r2SCAN predicts that Ag₇Cu₂ [P3̄m1, trigonal] has an a-axis length of 2.862 Å, a lattice constant c of 20.42 Å, a volumetric mass density of 10.12 g cm⁻³, a nearest-neighbor distance averaged over all atoms of 2.737 Å and a minimum atomic pair distance r_min of 2.471 Å.
r2SCAN predicts that SSc₅Se₄Si [C2/m, monoclinic] has a density of states N(E) averaged over approximately EF ± 0.4 eV of 0.240 states/eV per atom and an alloy formation enthalpy from the C2/m parent compounds Sc₅SiSe₅ and Sc₅SiS₅ of 4.301 meV atom⁻¹.
HSE06 predicts that ordered Mg₀.₄Cd₀.₆Se₀.₈Te₀.₂ [Cm, monoclinic] has a calculated bandgap of 1.64 eV.
HSE06 gives a nickel dopant on an aluminum site in Ag₇Al [P4/mmm, tetragonal] (sublattice concentration 1/4) a density of states N(E) averaged over approximately EF ± 0.4 eV of 0.276 states/eV per atom.
r2SCAN+D3(BJ) predicts that a bromine dopant on a selenium site (site 2 of 2) in Ga₅InS₄Se₂ [Cm, monoclinic] (sublattice concentration 1/6) has a substitution energy of 1.52 eV.
sX-LDA gives ordered Hf₀.₆Zr₀.₄S₀.₈Se₁.₂ [Cm, monoclinic] a calculated bandgap of 0.90 eV.
r2SCAN gives Fe₃Ni₃Pt₂ [P4mm, tetragonal] a density of states N(E) averaged over approximately EF ± 0.4 eV of 0.698 states/eV per atom, a spin polarization P close to the Fermi level of -60.80 % and a largest local magnetic moment (spin contribution) of 3.260 μB.
HSE06 predicts that the (100) surface of FePdP [P4/nmm] (10.8 Å film) has a calculated bandgap of 0.00 eV.
r2SCAN+D3(BJ)-ATM+SOC predicts that CdHg₆S₅SeTe [Cm, monoclinic] (remark: doubtful: it includes the strain energy of another functional's geometry) has a ΔEf of -0.33 eV per atom.
HISS gives the (100) surface plane of ordered Ga₀.₆Al₀.₄P₀.₆Sb₀.₄ [Imm2, orthorhombic] (t_film = 8.1 Å) (remark: doubtful: it includes the strain energy of another functional's geometry) a specific surface energy of 0.75 J/m².
PBEsol gives S₅Ta₃ [P1, triclinic] a G_VRH of 70.01 GPa, a VRH Young's modulus of 169.8 GPa and a νH of 0.213.
vdW-DF gives Al₂CoCu₇ [Pm, monoclinic] a density of states N(E) averaged over approximately EF ± 0.4 eV of 0.472 states/eV per atom, a spin polarization P close to the Fermi level of -23.49 % and a largest local magnetic moment (spin contribution) of 0.818 μB.
PET-OMat-S (machine-learned potential) predicts that the (101) surface plane of Au₂Cu₃ [I4/mmm, tetragonal] (t_film = 9.0 Å) has a specific surface energy of 1.34 J/m². In experiments on Cu0.6Au0.4 (alloy), the mean surface energy is 0.93 J/m² (1123 K).
HSE06 gives a neutral gallium interstitial in ordered In₀.₇₅Ga₀.₂₅P₀.₅As₀.₅ [Fmm2, orthorhombic] (32-atom simulation cell, with respect to the elemental phases) (remark: doubtful: it includes the strain energy of another functional's geometry) an E_f of 3.10 eV.
r2SCAN+D3(BJ)-ATM predicts that a zinc dopant on a gallium site (14-fold site) in Ga₃RuSc [Pm3̄m, cubic] (sublattice concentration 1/18) (remark: doubtful) has a substitution energy of 0.24 eV.
r2SCAN gives a neutral copper interstitial defect in BeP₂ (beryllium diphosphide) [P2₁/c, monoclinic] (24-atom host supercell) a maximum displacement of a host atom from its unrelaxed position of 0.085 Å.